DFT results

We ran r2SCAN on Sc5O (C2/c) and found that its second-largest principal plasma energy ħω_p as a fraction of the largest is 0.80, its solar-weighted absorptance of a planar surface is 48 %, its T_vis (daylight, 200 nm thick film) is 0.00 %, its plasmonic figure of merit −ε′/ε″ at 555 nm is 0.05, its reflectivity R(λ = 555 nm) is 49 % and its reflectivity difference ΔR between polarisations at λ = 555 nm is 4 points.
When the (11-26) face of ordered KTa0.75Nb0.25O3 (R-3m) is calculated with r2SCAN, the surface energy γ is 1.09 J m⁻².
When Ruddlesden–Popper Sr3V2O7 (gap: own, wavelength: 365, period: 100, width: 30, height: 150) is calculated with Meep, on r2SCAN+U, the polarization extinction ratio (PER) of the wire grid at 365 nm is 14.7 dB and the optical transmission through the wire-grid polarizer (WGP) at 365 nm is 71 %.
When Fe3Al2Ge (P-3m1) is calculated with r2SCAN, the G-modulus is 56 GPa and the elastic modulus is 144 GPa.
When RbTe (P63/mmc) is calculated with HSE06, the calculated energy band gap is 0.00 eV.
When zinc-blende BePo (F-43m) is calculated with Boltzmann equation in r2SCAN, the off-diagonal share of the lattice thermal conductivity at 300 K from r2SCAN Boltzmann transport is 0.00 %, the r2SCAN Boltzmann-transport lattice thermal conductivity anisotropy (highest/lowest direction) at 300 K is 1.00, the smallest eigenvalue of the κL tensor at 300 K (r2SCAN-BTE) is 48.78 W/m-K, the average phonon broadening relative to mode frequency at 300 K from the BTE with the r2SCAN functional is 0.60 % and the average κL (r2SCAN, 300 K) is 48.8 W/m-K.
When In5PbSb3Te (P1) (temperature: 300) is calculated with HSE06, the τ_4ph⁻¹/τ_tot⁻¹ for heat-carrying phonons at T = 300 K (HSE06, Boltzmann equation) is 14.9 % and the phonon mean-free-path at a normalised accumulated thermal conductivity of 0.5 at 300 K (Peierls–Boltzmann equation, HSE06) is 150.0 nm.
We ran r2SCAN+rVV10 on Pr3GaO6 (Cmc21) and found that its V/N is 15.2 Å3/atom.
We ran r2SCAN on SrLaMnNbO6 (Pc) and found that its proportion of the positive part of the thermal expansion coefficient α at 300 K cancelled by phonons with Grüneisen parameter γ < 0, from the r2SCAN functional is 0.00 % and its mean linear thermal expansion coefficient at 300 K within the full quasi-harmonic approximation (r2SCAN) is 8.8 ppm/°C.
We ran r2SCAN on ThCr2Si2-type PrNi2As2 and found that its formation energy from the elements is -0.86 eV atom⁻¹.
When CuGaSnSe4 (I-4) is calculated with r2SCAN, the B0 is 39 GPa.
We ran r2SCAN on the (001) surface of TaMn2Pd9 (P4/mmm) and found that its surface energy γ is 1.60 J m⁻².